Relaxed structures from a DFT study of N on Si's site near the interface of pseudomorphic Si0.75Ge0.25 on Si(001)

They can include metastable forms and reference structures, such as a clean host or a free molecule. Learned potentials proposed many of the starting structures, and made any amorphous part.

A periodic cell (Ge30NSi209, charge -1), relaxed in r2SCAN:
240
Lattice="12.174 0 0 0 12.174 0 0 0 32.9198" pbc="T T T"
Si 7.922 0.576 0.671
Si 11.571 1.825 0.684
Si 3.048 3.006 0.699
Si 6.687 4.257 0.668
Ge 10.348 5.453 0.703
Si 1.836 6.663 0.698
Si 5.479 7.905 0.69
Ge 9.125 9.114 0.698
Ge 0.638 10.286 0.679
Si 4.288 11.539 0.69
Si 6.111 6.084 2.038
Ge 0.021 0.002 2.082
Si 3.673 1.19 2.067
Ge 7.319 2.422 2.071
Si 10.975 3.612 2.095
Si 2.415 4.829 2.051
Si 9.753 7.29 2.109
Si 1.236 8.46 2.1
Si 4.866 9.719 2.076
Si 8.479 10.959 2.077
Ge 4.254 5.485 3.43
Si 7.912 6.694 3.428
Si 1.873 0.595 3.459
Si 5.476 1.785 3.454
Si 9.168 3.016 3.47
Si 0.608 4.261 3.453
Si 11.582 7.882 3.469
Si 3.045 9.124 3.459
Si 6.675 10.341 3.455
Ge 10.31 11.554 3.491
Ge 8.535 4.867 4.849
Si 3.616 7.309 4.837
Si 7.297 8.505 4.786
Si 10.975 9.699 4.827
Si 2.47 10.963 4.823
Si 6.092 12.167 4.837
Si 9.725 1.233 4.89
Ge 1.216 2.423 4.864
Ge 4.873 3.617 4.872
Si 0.007 6.067 4.852
Si 7.889 0.638 6.224
Si 1.823 6.681 6.224
Ge 5.48 7.883 6.206
Ge 9.134 9.077 6.203
Ge 0.62 10.364 6.224
Si 4.262 11.613 6.203
Si 11.537 1.822 6.27
Si 3.032 3.047 6.283
Si 6.708 4.25 6.263
Si 10.382 5.462 6.251
Si 12.173 0.027 7.647
Si 3.655 1.225 7.625
Si 7.303 2.439 7.625
Si 10.957 3.65 7.641
Si 2.428 4.878 7.626
Si 6.08 6.054 7.629
Si 9.722 7.249 7.622
Si 1.209 8.499 7.588
Ge 4.882 9.786 7.605
Ge 8.538 10.976 7.618
Si 1.829 0.638 8.999
Si 5.474 1.861 8.988
Si 9.122 3.038 9.004
Si 0.608 4.274 9.007
Si 4.258 5.453 8.994
Si 7.902 6.658 8.983
Ge 11.551 7.924 9.009
Ge 3.003 9.152 9.007
Si 6.708 10.364 9.009
Si 10.372 11.583 9.032
Ge 6.113 0.037 10.39
Si 9.726 1.223 10.381
Si 1.243 2.464 10.37
Si 4.861 3.655 10.391
Si 8.482 4.854 10.365
Si 0.019 6.086 10.394
Ge 3.656 7.279 10.416
Ge 7.314 8.517 10.387
Si 10.949 9.772 10.422
Si 2.375 10.997 10.386
Ge 10.312 5.527 11.749
Si 7.943 0.646 11.805
Ge 11.579 1.818 11.764
Si 3.034 3.073 11.768
Si 6.68 4.273 11.765
Si 1.802 6.692 11.801
Si 5.494 7.893 11.803
Si 9.132 9.179 11.797
Si 0.601 10.362 11.784
Ge 4.215 11.597 11.778
Si 7.31 2.475 13.146
Si 1.231 8.544 13.14
Si 3.599 1.264 13.161
Ge 10.941 3.683 13.199
Si 2.438 4.886 13.161
Si 6.09 6.085 13.17
Si 9.689 7.355 13.16
Ge 4.874 9.73 13.197
Si 8.525 10.993 13.178
Si 0.002 12.157 13.182
Si 1.818 0.603 14.541
Ge 5.457 1.861 14.543
Si 0.636 4.288 14.539
Si 4.254 5.51 14.537
Ge 11.545 7.971 14.529
Si 10.347 11.591 14.548
Si 9.072 3.106 14.567
Si 7.894 6.727 14.55
Si 3.011 9.131 14.568
Si 6.721 10.38 14.571
Si 6.064 0.006 15.934
Ge 9.713 1.266 15.943
Ge 1.222 2.455 15.939
Si 4.858 3.721 15.936
Si 3.645 7.322 15.926
Si 7.3 8.546 15.932
Si 10.937 9.798 15.947
Si 2.422 10.967 15.922
Si 8.489 4.922 15.951
Ge 0.009 6.101 15.952
Si 7.855 0.633 17.309
Si 3.067 3.104 17.318
Si 6.658 4.319 17.325
Si 10.316 5.503 17.324
Si 1.849 6.74 17.333
Si 5.463 7.949 17.295
Si 9.12 9.158 17.302
Si 0.598 10.388 17.301
Si 4.24 11.581 17.297
Si 11.555 1.89 17.352
Si 3.651 1.258 18.643
Si 12.161 0.042 18.663
Si 7.281 2.473 18.663
Si 10.962 3.723 18.724
Si 2.43 4.915 18.697
Si 6.032 6.141 18.708
Si 9.739 7.339 18.679
Si 1.21 8.564 18.681
Si 4.842 9.758 18.676
Si 8.491 10.989 18.651
Si 1.823 0.664 19.999
Si 5.463 1.851 20.029
Si 9.112 3.07 20.027
Si 7.898 6.728 20.024
Si 6.682 10.365 20.023
Si 10.321 11.598 19.996
Si 0.625 4.371 20.104
Si 4.194 5.551 20.113
Si 11.557 7.969 20.055
Si 3.017 9.183 20.064
Si 6.058 0.008 21.389
Si 9.722 1.238 21.372
Si 1.206 2.475 21.377
Si 4.854 3.679 21.395
Si 8.513 4.897 21.38
Si 7.311 8.546 21.392
Si 10.978 9.829 21.374
Si 2.354 11.02 21.377
Si 0.045 6.224 21.513
Si 3.549 7.385 21.519
Si 7.901 0.6 22.731
Si 11.55 1.855 22.727
Si 3.034 3.047 22.745
Si 6.699 4.267 22.742
Si 10.348 5.504 22.733
Si 5.485 7.919 22.739
Si 9.168 9.149 22.719
Si 4.21 11.549 22.719
Si 0.614 10.314 22.753
Si 1.773 6.871 23.088
Si 12.146 12.164 24.006
Si 3.629 1.197 24.092
Si 7.304 2.426 24.09
Si 10.966 3.675 24.087
Si 2.46 4.866 24.124
Si 6.146 6.102 24.103
Si 9.915 7.365 24.082
Si 4.699 9.672 24.082
Si 8.472 10.929 24.089
N 1.417 7.925 24.534
Si 11.945 7.857 25.319
Si 2.776 8.857 25.317
Si 1.781 0.551 25.414
Si 5.474 1.79 25.438
Si 9.146 3.023 25.439
Si 8.032 6.712 25.429
Si 6.599 10.29 25.421
Si 10.352 11.535 25.409
Si 0.636 4.214 25.466
Si 4.316 5.442 25.465
Si 11.081 9.669 26.676
Si 2.369 10.815 26.677
Si 9.748 1.178 26.788
Si 1.222 2.371 26.802
Si 4.892 3.607 26.81
Si 8.546 4.852 26.795
Si 0.04 6.049 26.807
Si 3.659 7.255 26.801
Si 7.323 8.498 26.781
Si 6.073 12.127 26.787
Si 7.914 0.566 28.138
Si 5.498 7.876 28.139
Si 9.211 9.086 28.067
Si 4.215 11.468 28.074
Si 11.567 1.791 28.163
Si 3.051 2.998 28.154
Si 6.717 4.228 28.157
Si 10.37 5.449 28.153
Si 1.856 6.636 28.18
Si 0.615 10.318 28.151
Si 3.645 1.14 29.474
Si 7.315 2.391 29.51
Si 10.969 3.622 29.523
Si 2.452 4.817 29.536
Si 6.088 6.05 29.511
Si 9.75 7.28 29.492
Si 1.235 8.486 29.508
Si 4.88 9.699 29.487
Si 8.57 10.907 29.466
Si 0.012 12.14 29.516
Si 6.721 10.314 30.832
Si 1.837 0.574 30.876
Si 5.473 1.773 30.853
Si 9.135 3.009 30.877
Si 0.623 4.227 30.889
Si 4.272 5.441 30.891
Si 7.917 6.675 30.857
Si 11.575 7.881 30.859
Si 3.066 9.093 30.868
Si 10.36 11.54 30.867
Si 9.753 1.188 32.244
Si 1.23 2.401 32.246
Si 4.867 3.604 32.238
Si 8.505 4.842 32.217
Si 0.025 6.07 32.233
Si 7.283 8.492 32.216
Si 10.963 9.707 32.208
Si 2.485 10.928 32.224
Si 6.11 12.133 32.221
Si 3.659 7.274 32.252

A periodic cell (Ge30NSi209, charge -1), relaxed in r2SCAN:
240
Lattice="12.174 0 0 0 12.174 0 0 0 32.9198" pbc="T T T"
Si 7.917 0.602 0.663
Si 11.562 1.855 0.673
Si 3.038 3.032 0.691
Si 6.677 4.284 0.665
Ge 10.337 5.479 0.691
Si 1.828 6.685 0.693
Si 5.47 7.926 0.686
Ge 9.12 9.135 0.693
Ge 0.629 10.309 0.675
Si 4.274 11.563 0.693
Si 2.406 4.85 2.048
Si 6.104 6.107 2.037
Ge 0.013 0.027 2.073
Si 3.661 1.214 2.064
Ge 7.309 2.443 2.065
Si 10.965 3.636 2.087
Si 9.748 7.31 2.105
Si 1.229 8.481 2.096
Si 4.858 9.738 2.073
Si 8.474 10.981 2.069
Si 5.47 1.798 3.449
Si 0.6 4.276 3.448
Ge 4.248 5.497 3.427
Si 7.908 6.71 3.426
Si 6.672 10.354 3.448
Si 1.864 0.611 3.456
Si 9.161 3.03 3.464
Si 11.579 7.895 3.467
Si 3.04 9.136 3.457
Ge 10.306 11.569 3.485
Si 6.088 0.004 4.832
Ge 8.531 4.878 4.846
Si 3.612 7.319 4.835
Si 7.295 8.517 4.784
Si 10.972 9.71 4.823
Si 2.465 10.975 4.819
Si 9.72 1.244 4.886
Ge 1.209 2.435 4.861
Ge 4.869 3.627 4.869
Si 0.004 6.077 4.85
Si 7.888 0.641 6.221
Si 10.381 5.465 6.249
Si 1.822 6.683 6.223
Ge 5.48 7.885 6.204
Ge 9.134 9.08 6.201
Ge 0.619 10.367 6.221
Si 4.261 11.615 6.199
Si 11.534 1.825 6.268
Si 3.03 3.05 6.28
Si 6.706 4.253 6.26
Si 12.172 0.028 7.645
Si 3.656 1.225 7.62
Si 7.303 2.439 7.622
Si 10.957 3.65 7.641
Si 2.429 4.877 7.626
Si 6.081 6.053 7.627
Si 9.722 7.249 7.621
Si 1.209 8.499 7.586
Ge 4.881 9.786 7.602
Ge 8.537 10.976 7.616
Si 1.833 0.63 8.995
Si 5.476 1.854 8.986
Si 9.125 3.031 9.003
Si 0.613 4.266 9.007
Si 4.262 5.445 8.995
Si 7.905 6.649 8.982
Ge 11.555 7.915 9.009
Ge 3.006 9.144 9.006
Si 6.709 10.355 9.008
Si 10.374 11.576 9.03
Ge 6.116 0.027 10.387
Si 9.731 1.213 10.379
Si 1.253 2.452 10.37
Si 4.867 3.645 10.393
Si 8.487 4.844 10.366
Si 0.025 6.075 10.395
Ge 3.659 7.268 10.418
Ge 7.314 8.504 10.388
Si 10.952 9.762 10.42
Si 2.378 10.987 10.384
Si 7.95 0.629 11.803
Ge 11.589 1.798 11.76
Si 3.046 3.053 11.773
Si 6.688 4.256 11.769
Ge 10.321 5.507 11.751
Si 1.809 6.672 11.805
Si 5.498 7.872 11.809
Si 9.137 9.161 11.794
Si 0.607 10.343 11.781
Ge 4.221 11.579 11.777
Si 7.321 2.453 13.149
Si 1.238 8.524 13.139
Si 3.614 1.241 13.168
Ge 10.954 3.658 13.198
Si 2.446 4.862 13.167
Si 6.093 6.06 13.177
Si 9.697 7.336 13.157
Ge 4.881 9.712 13.198
Si 8.53 10.973 13.173
Si 0.011 12.136 13.18
Si 1.827 0.575 14.54
Si 0.647 4.257 14.546
Si 7.905 6.702 14.547
Ge 11.553 7.946 14.528
Si 10.355 11.562 14.542
Ge 5.478 1.829 14.554
Si 9.091 3.073 14.565
Si 4.261 5.471 14.551
Si 3.02 9.104 14.568
Si 6.732 10.358 14.571
Ge 9.726 1.228 15.946
Ge 1.23 2.417 15.947
Si 8.505 4.89 15.937
Ge 0.017 6.074 15.95
Si 3.655 7.293 15.928
Si 7.313 8.523 15.927
Si 10.949 9.773 15.944
Si 2.433 10.94 15.922
Si 4.865 3.674 15.957
Si 6.093 12.15 15.954
Si 7.892 0.59 17.341
Si 3.069 3.043 17.344
Si 6.686 4.28 17.315
Si 10.325 5.468 17.318
Si 1.859 6.703 17.332
Si 5.48 7.918 17.287
Si 9.133 9.131 17.3
Si 0.61 10.356 17.301
Si 4.253 11.552 17.295
Si 11.564 1.838 17.36
Si 3.648 1.189 18.688
Si 7.298 2.441 18.671
Si 10.961 3.677 18.706
Si 2.439 4.872 18.695
Si 6.061 6.103 18.683
Si 9.74 7.308 18.666
Si 1.223 8.531 18.676
Si 4.867 9.734 18.661
Si 8.543 10.94 18.694
Si 0.006 12.168 18.689
Si 5.472 1.831 20.035
Si 9.129 3.035 20.038
Si 7.908 6.7 20.021
Si 11.564 7.909 20.034
Si 3.05 9.14 20.04
Si 6.695 10.344 20.023
Si 1.818 0.573 20.075
Si 0.621 4.303 20.08
Si 4.229 5.513 20.074
Si 10.386 11.529 20.071
Si 9.748 1.2 21.39
Si 1.217 2.436 21.392
Si 4.859 3.666 21.391
Si 8.525 4.873 21.383
Si 7.302 8.521 21.384
Si 6.082 12.172 21.383
Si 0.046 6.153 21.461
Si 3.583 7.338 21.457
Si 11.026 9.705 21.457
Si 2.394 10.899 21.461
Si 7.913 0.595 22.739
Si 11.587 1.764 22.748
Si 3.019 3.109 22.749
Si 6.696 4.27 22.739
Si 10.363 5.472 22.733
Si 5.466 7.932 22.735
Si 9.141 9.111 22.733
Si 4.247 11.577 22.736
Si 1.749 6.956 22.921
Si 0.689 10.095 22.92
Si 3.628 1.246 24.089
Si 7.305 2.433 24.087
Si 10.978 3.628 24.088
Si 2.412 4.983 24.084
Si 6.113 6.112 24.091
Si 9.855 7.326 24.095
N 1.219 8.526 24.092
Si 4.752 9.718 24.094
Si 8.495 10.93 24.093
Si 0.02 12.064 24.084
Si 11.818 8.001 25.261
Si 2.785 9.048 25.254
Si 1.807 0.602 25.446
Si 5.469 1.827 25.439
Si 9.139 3.04 25.44
Si 0.625 4.274 25.446
Si 4.27 5.494 25.442
Si 7.98 6.715 25.431
Si 6.628 10.325 25.431
Si 10.338 11.551 25.445
Si 0.031 6.16 26.719
Si 3.589 7.35 26.714
Si 11.015 9.696 26.721
Si 2.399 10.886 26.714
Si 9.738 1.211 26.799
Si 1.217 2.438 26.796
Si 4.869 3.658 26.793
Si 8.533 4.875 26.79
Si 7.305 8.521 26.784
Si 6.069 12.165 26.79
Si 7.902 0.603 28.147
Si 6.698 4.264 28.148
Si 10.376 5.516 28.104
Si 1.833 6.694 28.135
Si 5.441 7.925 28.094
Si 9.165 9.12 28.104
Si 0.604 10.354 28.135
Si 4.225 11.524 28.106
Si 11.565 1.835 28.156
Si 3.046 3.041 28.153
Si 0.004 0.002 29.506
Si 3.641 1.193 29.491
Si 7.298 2.431 29.508
Si 10.964 3.681 29.495
Si 2.435 4.873 29.506
Si 6.056 6.098 29.48
Si 9.736 7.306 29.491
Si 1.22 8.525 29.496
Si 4.868 9.731 29.488
Si 8.54 10.947 29.487
Si 7.891 6.704 30.84
Si 6.7 10.344 30.846
Si 1.827 0.607 30.873
Si 5.466 1.813 30.865
Si 9.13 3.054 30.856
Si 0.615 4.268 30.871
Si 4.254 5.479 30.874
Si 11.564 7.911 30.852
Si 3.051 9.123 30.863
Si 10.351 11.575 30.862
Si 9.743 1.227 32.229
Si 1.219 2.438 32.232
Si 4.854 3.645 32.233
Si 8.487 4.875 32.206
Si 0.017 6.101 32.226
Si 3.647 7.303 32.246
Si 7.274 8.516 32.214
Si 10.954 9.737 32.2
Si 2.473 10.957 32.221
Si 6.091 12.164 32.228

A periodic cell (Ge30NSi209, charge +1), relaxed in r2SCAN:
240
Lattice="12.174 0 0 0 12.174 0 0 0 32.9198" pbc="T T T"
Si 7.919 0.607 0.664
Si 11.564 1.855 0.679
Si 3.038 3.034 0.697
Si 6.677 4.282 0.666
Ge 10.334 5.48 0.695
Si 1.828 6.686 0.7
Si 5.471 7.927 0.692
Ge 9.12 9.137 0.7
Ge 0.63 10.312 0.684
Si 4.279 11.563 0.695
Si 6.103 6.105 2.039
Ge 0.013 0.029 2.08
Si 3.664 1.215 2.065
Ge 7.31 2.445 2.068
Si 10.963 3.637 2.09
Si 2.407 4.851 2.053
Si 9.747 7.311 2.109
Si 1.23 8.482 2.102
Si 4.86 9.739 2.077
Si 8.475 10.985 2.071
Ge 4.249 5.498 3.432
Si 7.908 6.708 3.428
Si 1.867 0.612 3.458
Si 5.47 1.8 3.453
Si 9.161 3.031 3.468
Si 0.599 4.277 3.45
Si 11.578 7.895 3.47
Si 3.041 9.138 3.46
Si 6.673 10.357 3.451
Ge 10.306 11.569 3.489
Si 6.087 0.005 4.835
Ge 8.531 4.878 4.849
Si 3.612 7.32 4.838
Si 7.294 8.518 4.784
Si 10.971 9.71 4.826
Si 2.465 10.976 4.821
Si 9.719 1.245 4.888
Ge 1.209 2.436 4.862
Ge 4.869 3.628 4.872
Si 0.003 6.078 4.853
Si 7.886 0.64 6.223
Si 1.822 6.684 6.224
Ge 5.48 7.886 6.204
Ge 9.133 9.08 6.202
Ge 0.618 10.368 6.222
Si 4.26 11.616 6.201
Si 11.534 1.825 6.267
Si 3.029 3.051 6.281
Si 6.706 4.254 6.262
Si 10.381 5.465 6.251
Si 12.171 0.027 7.644
Si 3.654 1.226 7.622
Si 7.302 2.439 7.623
Si 10.957 3.65 7.641
Si 2.428 4.878 7.626
Si 6.08 6.055 7.627
Si 9.721 7.249 7.621
Si 1.207 8.499 7.586
Ge 4.881 9.786 7.602
Ge 8.535 10.975 7.616
Si 1.831 0.63 8.995
Si 5.475 1.854 8.986
Si 9.124 3.03 9.002
Si 0.613 4.265 9.007
Si 4.261 5.445 8.994
Si 7.904 6.65 8.982
Ge 11.554 7.914 9.007
Ge 3.005 9.144 9.005
Si 6.708 10.353 9.008
Si 10.373 11.574 9.028
Ge 6.115 0.026 10.385
Si 9.729 1.212 10.377
Si 1.251 2.452 10.37
Si 4.866 3.645 10.39
Si 8.485 4.843 10.364
Si 0.024 6.074 10.392
Ge 3.658 7.268 10.415
Ge 7.313 8.503 10.388
Si 10.951 9.761 10.418
Si 2.377 10.986 10.382
Ge 10.319 5.507 11.746
Si 7.948 0.628 11.799
Ge 11.586 1.799 11.758
Si 3.046 3.051 11.772
Si 6.687 4.254 11.766
Si 1.808 6.671 11.802
Si 5.496 7.869 11.807
Si 9.136 9.162 11.792
Si 0.605 10.343 11.778
Ge 4.221 11.578 11.773
Si 7.32 2.452 13.145
Si 1.238 8.523 13.134
Si 3.616 1.238 13.166
Ge 10.95 3.659 13.194
Si 2.445 4.86 13.163
Si 6.09 6.056 13.176
Si 9.695 7.335 13.153
Ge 4.879 9.711 13.193
Si 8.531 10.974 13.172
Si 0.01 12.137 13.175
Si 1.827 0.574 14.534
Si 0.644 4.255 14.539
Si 4.258 5.465 14.549
Si 7.904 6.7 14.543
Ge 11.553 7.947 14.52
Si 10.356 11.565 14.539
Ge 5.481 1.825 14.552
Si 9.086 3.075 14.563
Si 3.019 9.103 14.562
Si 6.729 10.357 14.566
Ge 9.728 1.232 15.943
Ge 1.229 2.416 15.941
Si 8.497 4.891 15.936
Ge 0.014 6.073 15.94
Si 3.653 7.29 15.919
Si 7.312 8.522 15.919
Si 10.948 9.773 15.936
Si 2.434 10.94 15.914
Si 4.861 3.667 15.955
Si 6.098 12.147 15.951
Si 7.9 0.587 17.34
Si 3.063 3.034 17.343
Si 6.676 4.28 17.315
Si 10.324 5.465 17.308
Si 1.858 6.699 17.32
Si 5.479 7.915 17.278
Si 9.132 9.131 17.291
Si 0.61 10.358 17.29
Si 4.253 11.554 17.287
Si 11.568 1.845 17.357
Si 4.874 9.737 18.646
Si 3.648 1.181 18.692
Si 7.297 2.44 18.662
Si 10.96 3.683 18.709
Si 2.438 4.872 18.686
Si 6.053 6.11 18.685
Si 9.732 7.303 18.651
Si 1.222 8.53 18.658
Si 8.549 10.933 18.696
Si 0.006 12.167 18.679
Si 5.474 1.833 20.027
Si 9.127 3.032 20.029
Si 7.907 6.696 20.014
Si 11.563 7.905 20.008
Si 3.05 9.142 20.014
Si 6.694 10.346 20.017
Si 1.808 0.572 20.072
Si 0.63 4.302 20.077
Si 4.217 5.508 20.077
Si 10.396 11.534 20.072
Si 6.089 0.004 21.373
Si 9.742 1.198 21.385
Si 1.218 2.436 21.389
Si 4.865 3.667 21.387
Si 8.518 4.865 21.372
Si 7.301 8.52 21.369
Si 11.011 9.676 21.449
Si 0.016 6.16 21.452
Si 3.597 7.368 21.451
Si 2.423 10.889 21.452
Si 7.91 0.598 22.737
Si 11.587 1.753 22.732
Si 3.02 3.119 22.734
Si 6.7 4.267 22.738
Si 10.356 5.445 22.727
Si 5.481 7.929 22.732
Si 9.126 9.114 22.73
Si 4.254 11.602 22.732
Si 1.743 6.957 22.924
Si 0.691 10.091 22.922
Si 3.627 1.265 24.091
Si 7.306 2.433 24.088
Si 10.981 3.608 24.089
Si 2.421 4.979 24.114
Si 6.131 6.112 24.088
Si 9.846 7.316 24.062
N 1.217 8.524 24.091
Si 4.762 9.728 24.063
Si 8.478 10.93 24.09
Si 0.012 12.068 24.114
Si 11.821 7.997 25.256
Si 2.785 9.05 25.254
Si 1.81 0.616 25.447
Si 5.472 1.829 25.441
Si 9.137 3.039 25.442
Si 0.623 4.259 25.447
Si 4.294 5.487 25.446
Si 7.987 6.717 25.443
Si 6.622 10.324 25.444
Si 10.315 11.558 25.448
Si 0.059 6.142 26.729
Si 3.581 7.32 26.723
Si 11.028 9.727 26.727
Si 2.376 10.906 26.726
Si 9.734 1.219 26.808
Si 1.218 2.438 26.812
Si 4.876 3.652 26.802
Si 8.535 4.873 26.794
Si 7.306 8.521 26.787
Si 6.071 12.168 26.793
Si 10.371 5.527 28.106
Si 5.441 7.933 28.098
Si 9.169 9.111 28.105
Si 4.233 11.516 28.107
Si 7.903 0.604 28.153
Si 11.563 1.837 28.164
Si 3.05 3.041 28.16
Si 6.701 4.264 28.154
Si 1.835 6.694 28.161
Si 0.605 10.356 28.161
Si 0.004 0.011 29.521
Si 3.639 1.188 29.489
Si 7.3 2.433 29.514
Si 10.971 3.689 29.493
Si 2.44 4.866 29.52
Si 6.05 6.098 29.48
Si 9.739 7.309 29.501
Si 1.222 8.526 29.514
Si 4.869 9.73 29.498
Si 8.551 10.948 29.484
Si 7.886 6.709 30.841
Si 6.709 10.34 30.846
Si 1.83 0.607 30.881
Si 5.468 1.808 30.865
Si 9.132 3.061 30.856
Si 0.615 4.27 30.879
Si 4.257 5.48 30.883
Si 11.564 7.913 30.865
Si 3.055 9.124 30.876
Si 10.353 11.575 30.871
Si 9.747 1.234 32.232
Si 1.22 2.439 32.24
Si 4.853 3.641 32.236
Si 8.484 4.877 32.207
Si 0.016 6.102 32.235
Si 7.276 8.517 32.22
Si 10.955 9.74 32.211
Si 2.475 10.959 32.23
Si 6.098 12.163 32.227
Si 3.649 7.303 32.255
